Calculated properties

formula, symmetry, system, theory, remark, result
AuYSi(10-10) slab, P-62m, 12.0-Å-thick slab, r2SCAN, -, density of states within about 0.2 eV of the Fermi energy 0.278 states/eV per atom
Cs4RbCuO2Se, P4/mmm, -, r²SCANh, -, computed largest gap near E_F 1.808 eV; computed highest occupied to lowest unoccupied eigenvalue gap 1.808 eV
BaSb2B2O7, R32, -, HSE06, -, computed electronic band gap 3.54 eV
MnPt2Ag, P2/m, -, OFR2, -, density of states within about 0.4 eV of the Fermi energy 0.578 states/eV per atom; maximum spin magnetic moment on a single atom 3.764 μ_B
Au2MnMg, Fm-3m, -, PBEsol+DMFT, -, largest screened d-shell local moment in the paramagnetic phase 3.756 μ_B; largest instantaneous d-shell magnetic moment 3.840 μ_B
CoMnO4, Imma, -, r2SCAN, -, lattice parameter a 5.575 angstrom; length of lattice vector b 5.715 angstrom; c 7.871 angstrom
La3Rh7Au2, C2/m, "neutral Rh vacancy (6-fold site), 36-atom cell, from the pure elements", HSE06, doubtful: it includes the strain energy of another functional's geometry, defect formation energy 2.52 eV
Zn5Mg2Te7, Imm2, "neutral zinc vacancy defect (Vac_Zn) (site 2 of 3), supercell size: 28 atoms, reference: pure elements", r²SCAN+rVV10, doubtful: it includes the strain energy of another functional's geometry, defect formation energy 2.84 eV